{"formula": "gas-phase reaction As(NMe2)3 → AsH(NMe2)2 + MeN=CH2", "xc": "transition-state theory on PBE0-D3(BJ)", "remark": "not checked against measurements", "log10 of the high-pressure-limit rate constant in s⁻¹ at 200 °C": -21.2, "log10 of the high-pressure-limit rate constant in s⁻¹ at 300 °C": -15.1, "log10 of the high-pressure-limit rate constant in s⁻¹ at 400 °C": -10.8}
{"formula": "h-BN", "sg": "P63/mmc", "case": "vacancy of B next to interstitial H, at the measured lattice, charge -1, spin 1/2, about C2v symmetry, nucleus: B with 3 N at 1.39 to 1.47 Å, 1.39 Å from the atom with the most spin, mean of 2 alike", "xc": "DFT-HSE06", "e²qQ/h for ¹¹B [MHz]": 3.60, "quadrupole asymmetry parameter": 0.33, "net spin within the atom's Voronoi cell [electrons]": -0.005, "site-projected net spin of s character (PAW sphere) [electrons]": -0.002, "PAW-sphere p spin population of the atom [electrons]": -0.008}
{"formula": "cubic Rh", "sg": "No. 225", "case": "vacancy-mediated ruthenium diffusion, on Rh's site, paired with a vacancy of Rh", "xc": "optB86b-vdW on r2SCAN geometries", "remark": "the same calculation in r2SCAN missed its lab check on differences between solutes", "Q with thermal equilibrium vacancies [eV]": 4.24, "activation energy for diffusion with a frozen-in vacancy concentration [eV]": 2.20}
{"formula": "transition state of the gas-phase oxidative addition Pt(CH3)2(cod) + HCl → PtH(CH3)2(cod)Cl", "case": "singlet path; cod: 1,5-cyclooctadiene", "xc": "ωB97X-D3(BJ)", "r_Cl–H (breaking bond) [Å]": 1.62, "Mayer bond order for the Cl-H bond being cleaved": 0.45, "forming Pt–Cl bond length [Å]": 2.69, "Mayer bond order between the bond-forming Pt and Cl atoms": 0.34, "forming Pt–H bond length [Å]": 1.64, "Mayer bond order between the bond-forming Pt and H atoms": 0.50}
{"formula": "gas-phase abstraction MoH2Cp2 + OH → MoHCp2 + H2O", "xc": "ωB97X-D3(BJ)", "doublet TS entropy relative to isolated reactants (T = 298 K, p = 1 bar) [J/(mol K)]": -123.2, "zero-point energy of the doublet transition state relative to the separated reactants [kJ/mol]": 5.4}
{"formula": "prereaction complex for gas-phase formation of Pt(NH2)2Cl2(CO) from PtCl2(CO) and N2H4 by oxidative addition (OA)", "case": "singlet", "xc": "ωB97M-V//ωB97X-D3(BJ)", "remark": "not checked against measurements", "ΔH_298 with respect to the isolated reactants [kJ/mol]": -216.2}
{"formula": "4H-SiC", "case": "pair made of substitutional fluorine on the carbon site and substitutional nitrogen on the carbon site, 4H polytype, charge +1, spin 1/2, on the hexagonal site of C and the quasi-cubic site of C, about C1 symmetry", "xc": "DFT-HSE06", "remark": "this charge is never the stable one", "net unpaired spin on all carbon atoms combined [electrons]": 0.25, "net unpaired spin on all fluorine atoms combined [electrons]": 0.05, "net unpaired spin on all nitrogen atoms combined [electrons]": 0.00, "net unpaired spin on all silicon atoms combined [electrons]": 0.69}
{"formula": "gamma-ZrH", "sg": "No. 131", "case": "r2SCAN structure", "xc": "r2SCAN + Boltzmann transport with a constant relaxation time", "remark": "this method missed its lab check on Hall coefficients for a constant mean free path; the mean Hall coefficient's sign depends on the scattering that is assumed; so anisotropic that a polycrystal's value can lie far from the mean", "ordinary low-field Hall coefficient RH for B ∥ a at 295 K (negative for electrons) [×10⁻¹⁰ m³/C]": -1.05, "295 K low-field ordinary Hall coefficient (B along c, electrons negative, holes positive) [×10⁻¹⁰ m³/C]": 0.403, "ordinary Hall coefficient R0 in the weak-field limit at 295 K, averaged over directions (negative for electron-like carriers) [×10⁻¹⁰ m³/C]": -0.565}
{"formula": "single adsorbed Cu atom on Cu(111) surface-alloyed with Au to 25% of the top layer", "xc": "RPBE", "remark": "the same calculation in r2SCAN+rVV10 missed its lab check on metal adatoms; the added element's arrangement is assumed", "energy of adsorption from the free atom (negative for stable adsorption) [eV]": -2.243}
{"formula": "hydrogen-containing amorphous carbon (36 at.% H, cell formula C96H54)", "case": "one HF molecule, at one cell's bottleneck, in a ring of 21 C atoms, centred 1.37 Å from the nearest atom of the undisturbed glass, closest contact H to H 1.56 Å", "xc": "rev-vdW-DF2 on r2SCAN+rVV10 geometries", "remark": "not checked against measurements; the glass is a bond-switching model", "activation energy for permeation, from the gas phase to the top of the easiest path through the glass [eV]": 0.65, "migration barrier from the lowest-energy site to the highest saddle point on the most favorable path through the glass [eV]": 1.22}
{"formula": "amorphous HfO2 with 6.7 OH per nm²", "case": "N atom (in C11H24HfN3; bonded to 2 C and Hf; one of 2 alike) of reacted HfCp(NMe2)3 (split into C9H17HfN2 (on O) and C2H7N (with H from the slab, with no bond to the surface)), coverage 0.84 per nm²", "xc": "r2SCAN on r2SCAN+rVV10 geometries", "remark": "one small patch, and a learned potential made the glass; other products may be lower", "Q_Bader of N (ground state) [e]": -1.27, "atoms-in-molecules (AIM) charge on N with the core vacancy present and its charge counted [e]": -1.19, "adsorbate's uptake of Bader electrons in response to core ionisation (overstates the charge transfer)": 0.11, "spread of initial-state N 1s binding-energy shifts over like sites (maximum minus minimum) [eV]": 0.08}
{"formula": "Ruddlesden–Popper (RP) compound Sr5Ti4O13", "case": "(001) film at +2% biaxial strain, space group Cmc21, the ideal Ruddlesden-Popper cell's axes a ≤ b, single domain at 0 K and fixed strain", "xc": "r2SCAN+rVV10 with PBEsol's Born charges and ε∞", "remark": "this method missed its lab check; the cell is polar, so this may be a frozen ferroelectric's response", "out-of-plane differential permittivity averaged over fields from −1 to +1 MV/cm": 34.6, "out-of-plane induced polarization at 1 MV/cm [μC/cm²]": 2.97, "stored energy density U (E = 1 MV/cm, out of plane) [J/cm³]": 1.48}
{"formula": "amorphous phase of In-Ga-Zn-O with 10:1:1 cation stoichiometry", "case": "O atom (neighbours Ga at 1.89 Å (which has 5 O), In at 2.16 Å (6 O), In at 2.26 Å (6 O), In at 2.33 Å (6 O)), defect-free, quenched sample 3", "xc": "r2SCAN ΔSCF", "remark": "not checked against measurements; a learned potential made the glass", "oxygen 1s core-level binding energy minus its mean value in the film without defects [eV]": 0.09}
{"formula": "θ-Al2O3", "case": "oxygen vacancy, charge +1, spin 1/2, on the O site with 3 Al at a mean 1.83 Å, about Cs symmetry, nucleus: O with 3 Al at 1.75 to 1.89 Å, 3.18 Å from the atom with the most spin, mean of 2 alike", "xc": "r2SCAN on HSE06 geometries", "remark": "this charge is never the stable one", "¹⁷O NQCC [MHz]": 2.56, "net spin within the atom's Voronoi cell [electrons]": 0.026}
{"formula": "MoI adsorbed on Mo(110) precovered with 8.0 O per nm²", "case": "1.12 nm² cell", "xc": "r2SCAN+rVV10//rev-vdW-DF2", "remark": "the same calculation in rev-vdW-DF2 missed its lab check on clean surfaces; the layer rearranges into a higher form than its reference, and a lower one may exist; an adsorbed state may be short-lived", "adsorption energy relative to that on the clean surface (positive = destabilized) [eV]": 1.01}
{"formula": "polar orthorhombic (Pca21) ZrO2 with Sc on 6.25% of the cation sites and V on 6.25% of the cation sites", "case": "stress-free, one quasi-random Zr28Sc2V2O64 cell", "xc": "DFT (LDA)", "remark": "not checked against measurements", "direction-averaged optical permittivity": 5.75}
{"formula": "the gas-phase reaction Si(iBu)(OMe)3 → SiH(OMe)3 + Me2C=CH2", "xc": "transition-state theory on ωB97M-V//PBE0-D3(BJ)", "remark": "not checked against measurements", "log10 of the high-pressure-limit rate constant in s⁻¹ at 200 °C": -21.1, "log10 of the high-pressure-limit rate constant in s⁻¹ at 300 °C": -15.1, "log10 of the high-pressure-limit rate constant in s⁻¹ at 400 °C": -10.9}
{"formula": "beta-Si3N4", "sg": "No. 176", "case": "substitutional iron on the silicon site, charge 0, spin 2, about Cs symmetry, nucleus: Fe with 4 N at 1.81 to 1.86 Å, part of the defect and with the most spin", "xc": "DFT-HSE06", "remark": "transition-metal guests' couplings missed their lab check; the ground state is unsure; the orbital term is left out, and may be large", "⁵⁷Fe hyperfine principal value of smallest magnitude [MHz]": -8.75, "⁵⁷Fe hyperfine coupling constant A2 (principal values A1, A2, A3 in order of magnitude) [MHz]": -12.2, "largest-magnitude principal value of the ⁵⁷Fe hyperfine tensor [MHz]": -21.2, "core contribution to A_iso(⁵⁷Fe) [MHz]": -28.6}
{"formula": "dissociative electron attachment to gas-phase TaO2Cl yielding O⁻ and TaOCl", "xc": "PBE0-D3(BJ)//ωB97X-D3(BJ)", "remark": "not checked against measurements; a ground state's spin is unsure; lacks the spin-orbit correction", "thermodynamic threshold (T = 0 K) [eV]": 5.48}
{"formula": "the gas-phase dissociative ionization e⁻ + Bi(OMe)3 → Bi(OMe)2 + OCH3⁺ (rearranged) + 2 e⁻", "xc": "ωB97M-V//ωB97X-D3(BJ)", "remark": "not checked against measurements", "thermodynamic threshold (T = 0 K) [eV]": 9.89}
{"formula": "(001)-oriented tetragonal SrTiO3 with a clean SrO-terminated surface", "case": "etch step *OH + *OH → *O + H2O(g) (H2O forming from OH and a neighbouring OH; once the site has reacted with 2 HCl), 1.21 nm² cell", "xc": "RPBE//r2SCAN+rVV10", "remark": "not checked against measurements; a higher saddle may lie on the way; the initial surface may have a lower form; the saddle covers only a later part of the step", "reaction barrier [eV]": 0.33, "highest overall barrier between any state and a later state, with the desorption step counted [eV]": 0.91}
{"formula": "vacancy-compensated Ba-doped Pca2₁ Hf0.5Zr0.5O2, Ba on 3.12% of cation sites and vacancies on 1.56% of O sites", "case": "stress-free, one quasi-random Zr16Hf15BaO63 cell, single domain, axis 1 the long one and 3 along the polarization as counted from fluorite", "xc": "DFT-r2SCAN", "remark": "not checked against measurements", "elastic modulus C11 [GPa]": 348, "elastic modulus C22 [GPa]": 364, "elastic modulus C33 [GPa]": 369, "elastic modulus C23 [GPa]": 119, "elastic modulus C13 [GPa]": 101, "elastic modulus C12 [GPa]": 129}
{"formula": "cubic Ta", "sg": "No. 229", "case": "impurity-diffusion jump of one vanadium atom into a neighboring tantalum vacancy, 2.86 Å jump with fractional vector 0.5, 0.5, 0.5", "xc": "DFT-PBEsol", "remark": "not checked against measurements; not relaxed in its magnetic state", "saddle-point energy relative to the initial state [eV]": 0.68}
{"formula": "*CH3CCH2 → *CH3CCH + *H on C54-TiSi2(111) (Si-terminated)", "xc": "rev-vdW-DF2", "remark": "not checked against measurements", "ΔrE for separately adsorbed species [eV]": -0.06}